formula & space group & system & theory & remark & result \\
\hline
cristobalite-like germanium diselenide & I$\bar{4}$2d, No. 122 & Cl interstitial defect ($\mathrm{Cl_{i}}$) & r²SCAN+rVV10 & - & distance from the Cl atom to its nearest neighbour, Ge (charge +1) 2.23 Å; distance from the Cl atom to its nearest neighbour, Ge (charge -1) 2.34 Å \\
orthorhombic Pca2₁ HfO$_{2}$ & - & clamped to the polar phase's (111) plane at -1% biaxial strain, in its own lowest orientation & r²SCAN+rVV10 & - & volume per cation site 32.71 Å³; mean in-plane stress (positive if tensile) -4.3 GPa \\
4H-SiC (P63mc) with Sb on 6.25% of the C sites (3.0×10²¹ cm⁻³) & - & periodic array of neutral dopants, site beside 4 Si (hexagonal), at the undoped r2SCAN lattice, site symmetry 3m, no spin-orbit coupling & r2SCAN meta-GGA & not checked against measurements; another form is close in energy, and other methods may prefer it; the conduction band edge is ill-defined & shift on doping of the lowest level into which the conduction band edge splits (majority spin) -2.682 eV; spectral weight of the lowest level into which the conduction band edge splits (majority spin) 7 %; shift on doping of the second-lowest level into which the conduction band edge splits (majority spin) -0.347 eV; spectral weight of the second-lowest level into which the conduction band edge splits (majority spin) 15 %; shift on doping of the third-lowest level into which the conduction band edge splits (majority spin) 0.094 eV; spectral weight of the third-lowest level into which the conduction band edge splits (majority spin) 34 % \\
sphalerite-type Al$_{0.75}$Sc$_{0.25}$N with B occupying 2.08% of the cation sublattice & - & stress-free, one quasi-random Al35Sc12BN48 cell & DFT (PBEsol) & not checked against measurements & lattice constant a 4.478 Å \\
substitutional N on the O site in amorphous In-Zn-O (In:Zn = 1:1) & - & at an O site originally bonded to Zn at 1.95 Å, In at 2.05 Å, In at 2.11 Å & HSE06 hybrid DFT & a learned potential made the glass; not checked against measurements, and a related check on crystals missed; the RPA puts such levels lower in energy; one site in one model & transition level below conduction band (+1/-1) 0.23 eV \\
gaseous LaH3 & - & name: lanthanum trihydride & ωB97M-V//ωB97X-D3(BJ) & - & change in the cation's energy on relaxing from the neutral's geometry (the cation is rearranged) -2.65 eV; change in the anion's energy on relaxing from the neutral's geometry -0.04 eV \\
gaseous CrO2Br2 & - & name: dibromodioxochromium & binary-encounter-Bethe (BEB) theory on Hartree-Fock orbitals with an ωB97M-V threshold & not checked against measurements; its ionization threshold is unsure; Hartree-Fock's electronic state may differ from DFT's & peak total electron-impact ionization cross section 12.0 Å²; electron energy at the peak of the ionization cross section 79 eV \\
Σ5(210)[001] symmetric tilt GB in fcc Cu & - & - & r2SCAN meta-GGA & this method missed its lab check & grain boundary energy 0.999 J/m²; excess volume per area 0.35 Å \\
Ge–H bond-breaking reaction between the NH$_{2}$O⁻ anion and the Ge model cluster GeH(GeH$_{3}$)$_{2}$-H with water as solvent & - & 3 further explicit waters, etchant at 1 mol/L, direct path with no adduct & r²SCAN-D4/SMD//B3LYP-D4 & this method missed its lab check & Gibbs energy of the reactant complex relative to the separated reactants (25 °C) 22.3 kJ/mol; Gibbs energy of the transition state relative to the separated reactants (Ge-O forms, Ge-H breaks and 2 H transfers, 25 °C) 115.1 kJ/mol; Gibbs energy of the product complex relative to the separated reactants (25 °C) 25.1 kJ/mol \\
aqueous [SnF3]⁻ & - & trigonal pyramidal, singlet & ωB97M-V/SMD//B3LYP-D4 with no outer waters & - & HOMO energy -9.272 eV; LUMO energy (may be a diffuse state) 1.210 eV; continuum solvation energy -257.5 kJ/mol; dipole moment (about the center of mass) 7.17 D \\
the gas-phase abstraction Ir(MeCp)(chd) + NH2 → Ir(cyclo[C(CH2)CHCHCHCH])(chd) + NH3 & - & chd: 1,3-cyclohexadiene & transition-state theory with Eckart tunneling on PW6B95-D3(BJ)//ωB97X-D3(BJ) & not checked against measurements & log10 of the rate constant in cm³ molecule⁻¹ s⁻¹ (100 °C, high-pressure limit) -15.7; log10 of the rate constant in cm³ molecule⁻¹ s⁻¹ (200 °C, high-pressure limit) -15.4; log10 of the rate constant in cm³ molecule⁻¹ s⁻¹ (300 °C, high-pressure limit) -15.1; log10 of the rate constant in cm³ molecule⁻¹ s⁻¹ (400 °C, high-pressure limit) -14.9 \\
monoclinic (P21/c) HfO2 with uncompensated vacancies on 3.12% of the O sites & - & stress-free, Hf32O62 cell & HSE06 hybrid DFT & not checked against measurements & shortest edge of the pseudocubic cell 5.122 Å; middle edge of the pseudocubic cell 5.171 Å; longest edge of the pseudocubic cell 5.294 Å \\
ZrAu$_{3}$ & Pmmn, No. 59 & with the a axis shorter than b & PBEsol + Boltzmann transport & the same calculation in r2SCAN missed its lab check & phonon-limited resistivity at 673 K (along a) 66.1 μΩ cm; phonon-limited resistivity at 673 K (along b) 39.4 μΩ cm; phonon-limited resistivity at 673 K (along c) 90.5 μΩ cm; phonon-limited resistivity at 673 K (averaged over directions) 58.2 μΩ cm \\
clean (10$\bar{1}$0)-oriented AlN surface & - & F atom (bonded to Al of the surface; F-surface Al 1.66 Å) of reacted NF3 (split into N (on N) and 3 × F (on Al)), coverage 1.08 per nm² & PBEsol ΔSCF on r²SCAN+rVV10 geometries & not checked against measurements; other products may be lower & core-level F 1s binding-energy shift (relative to F bonded to N in gaseous NF3) -6.30 eV \\
Si–N bond scission by aqueous HF/H$_{3}$PO$_{4}$ in the SiN_x model cluster Si(NH$_{2}$)$_{3}$-N(SiH$_{3}$)$_{2}$ & - & 3 further explicit waters, etchant at 1 mol/L, its parts already together, associative path & PBE0-D3(BJ)/SMD//B3LYP-D4 & this method missed its lab check; probably overstates the barrier, as another protonated group would leave first; ωB97M-V's Si-N barriers are far below those from measured etch rates & Gibbs energy barrier at 25 °C (largest rise from the reactants or any minimum reached first, even off the path) 123.8 kJ/mol; log10 of the Eyring rate per bond in s⁻¹ (25 °C, 1 mol/L of preassociated etchant) -8.9 \\
Si$_{0.5}$Ge$_{0.5}$(100)-(2×1) with its dimer atoms each bearing one H & - & etch step (*Ge)(*GeH)(*Si)SiH + H(g) → (*Ge)(*Si)SiH2 + *GeH• (H• breaking the Si-Ge dimer bond, from the Si side), at a site where one Si atom starts bonded to H at 1.49, Si at 2.36, Ge at 2.40, Ge at 2.45 Å, 1.22 nm² cell & HSE06-D3(BJ)//r²SCAN+rVV10 & not checked against measurements; one random arrangement of the alloy & reaction energy (from the separated reactants to the product) -1.41 eV \\
HfN & Fm-3m & (110) surface, 16.0 Å slab, relaxed in the 1×1 cell, cut between atomic planes 1.60 Å apart, with Hf and N outermost on both sides, for the Hf atom 1.48 Å below the outermost atom & r2SCAN meta-GGA & r2SCAN probably overstates the clean faces' magnetism & outward displacement from the bulk site 0.09 Å; lateral displacement from the bulk site 0.00 Å; Bader charge 2.10 e; shortest Hf-N distance 2.116 Å; atomic magnetic moment 0.01 μB \\
reaction MoH2Cp2* + H* → MoH2(Cp)* + CpH* on Si-terminated tetragonal MoSi2(112) & - & - & rev-vdW-DF2 & this method puts whole depositions too far uphill & reaction energy (each species adsorbed separately) -1.67 eV \\
HexSH adsorbed on dried amorphous SiO2, with strained, exposed Si and 1.4 free OH per nm² & - & coverage 0.69 per nm², intact & HSE06-D3//r²SCAN+rVV10 & the same calculation in r2SCAN+rVV10 missed its lab check; one small patch, and a learned potential made the glass; the surface is metastable, as it has a lower form & adsorption energy (negative if bound) -1.37 eV \\
amorphous InGaZnO4 (cooled at 270 K/ps) & - & O atom (bonded to 1 Ga and 2 Zn; 3.97 Å from the defect) at an O vacancy (charge 0; the missing O was bonded to 1 In, 1 Ga and 2 Zn; nearest metals Zn at 1.8 Å, Ga at 1.9 Å, In at 2.0 Å, Zn at 2.5 Å and Zn at 3.7 Å) & r2SCAN meta-GGA & such values missed their lab check; a learned potential made the glass & quadrupole coupling C_Q of ¹⁷O 4.84 MHz; field-gradient asymmetry η 0.61 \\
H-covered Si(110) surface, apart from the reacting sites & - & reaction Cl* + H* → HCl(g) (recombinative desorption) at two bonded surface atoms (Si-Cl and Si-H), 1.25 nm² cell & r²SCAN+rVV10 & this method missed its lab check on barriers & activation barrier 2.82 eV; reverse barrier (from the adsorbed products) 0.00 eV; overall barrier (largest rise from any state to a later one, desorption included) 3.12 eV \\
perovskite SrTiO$_{3}$ with 1 Ga_Ti and 1 Ta_Ti substitutions in 4 formula units & - & lowest arrangement found, stress-free, space group P4, pseudocubic axes a ≤ b ≤ c & r²SCAN+rVV10 & not checked against measurements; functionals disagree on whether it's polar; omits the quantum motion that keeps real SrTiO3 non-polar; includes local shifts around the defects & mean polar displacement of Ti along a 0.000 Å; mean polar displacement of Ti along b 0.000 Å; mean polar displacement of Ti along c 0.056 Å \\
adsorbed CF on clean CoSi$_{2}$(111) with a Si–Co–Si triple layer as the outermost layer & - & coverage 0.91 per nm², reacted: split into C (on Si) and F (on Si), 1 C-F bond opened & RPBE & not checked against measurements; other products may be lower & reactive adsorption energy from the gas (negative if exothermic) -5.13 eV \\
perovskite SrTiO$_{3}$ with 1 Y_Ti and 1 Ta_Ti substitutions in 4 formula units & - & lowest arrangement found, stress-free, space group P1 & HSE06 on r²SCAN+rVV10 geometries & not checked against measurements & calculated band gap 4.31 eV \\